Computed values

Calculations on MoW3 in Immm (-2% (010) biaxial strain) with r2SCAN yield a D(E) averaged from about 0.2 eV below to about 0.2 eV above EF of 0.442 states/eV per atom, a mean magnitude of the group velocity on the Fermi surface of 7.774 10⁵ m/s, a total energy per atom referenced to zero strain of 23.48 meV per atom and an average in-plane normal stress (+ tensile, − compressive) of -12.18 GPa.

Calculations on Nb2Al3 in P4/m with optB88-vdW yield a mean atomic volume of 16.5 Å³/atom.

With HSE06, we obtain for Rb2LiSb in Cmcm a density of 3.138 g cm⁻³, an average distance from each atom to its closest neighbor of 3.201 Å, a unit-cell parameter a of 11.09 Å, a length of lattice vector b of 8.783 Å, a lattice constant c of 6.513 Å and a mean nearest-neighbour (NN) distance of antimony for a coordination number of 2 of 2.682 Å.

Calculations on InGa3P2As2 in R3m with PBEsol (remark: without LO-TO splitting) yield an ω_max(Γ) of 357 1/cm.